addition channel of the gas-phase MoO2Cl2 + H2O reaction leading to MoO(OH)2Cl2 | ωB97X-D3(BJ) | H-O distance (broken bond, in the product): 4.08 Å | H-O Mayer bond order (broken bond, in the product): 0.00 | Mo-O distance (new bond in the product): 1.85 Å | Mo-O Mayer bond order (new bond in the product): 1.11 | H-O distance (new bond in the product): 0.97 Å | H-O Mayer bond order (new bond in the product): 0.94
entrance-channel complex for MoO2Br2(g) + HOSiH2OSiH2OH(g) → MoO(OSiH2OSiH2OH)(OH)Br2(g), singlet; path: proton relay through the neighboring OH; second reactant: a molecular model of a pair of neighbouring silanols; surface modeled: silica | ωB97X-D3(BJ) | H-O distance (bond that the reaction breaks): 0.97 Å | Mo-O distance (bond that the reaction forms): 2.43 Å | Mo-O Mayer bond order (bond that the reaction forms): 0.22 | H-O distance (shorter bond that the reaction forms): 3.27 Å | H-O Mayer bond order (shorter bond that the reaction forms): 0.00 | H-O distance (longer bond that the reaction forms): 3.33 Å
transition state of the gas-phase reaction MoO2Br2 + Si(OOH)(OSiH3)3 → MoO(OOSi(OSiH3)3)(OH)Br2, singlet path; second reactant: a molecular model of a hydroperoxide; surface modeled: silica | ωB97X-D3(BJ) (remark: another of the model's groups binds in the highest saddle, which may lie too low) | H-O distance (breaking bond): 1.27 Å | H-O Mayer bond order (breaking bond): 0.41 | Mo-O distance (forming bond): 2.29 Å | Mo-O Mayer bond order (forming bond): 0.43 | H-O distance (forming bond): 1.17 Å | H-O Mayer bond order (forming bond): 0.53
transition state of the gas-phase reaction CH3C(O)OH + SiH(OSiH3)3 → H2 + Si(OSiH3)3(OC(O)(CH3)), singlet path; second reactant: a molecular model of a hydride; surface modeled: silica | ωB97X-D3(BJ) | H-O distance (breaking bond): 1.13 Å | H-O Mayer bond order (breaking bond): 0.57 | Si-H distance (breaking bond): 1.62 Å | Si-H Mayer bond order (breaking bond): 0.59 | H-H distance (forming bond): 1.09 Å | H-H Mayer bond order (forming bond): 0.36
transition state for H2O + SiF(OSiH3)3 → HF + Si(OH)(OSiH3)3 in the gas phase, singlet path; second reactant: a molecular model of a fluoride; surface modeled: silica | ωB97X-D3(BJ) | H-O distance (breaking bond): 1.07 Å | H-O Mayer bond order (breaking bond): 0.66 | Si-F distance (breaking bond): 2.04 Å | Si-F Mayer bond order (breaking bond): 0.48 | H-F distance (forming bond): 1.34 Å | H-F Mayer bond order (forming bond): 0.27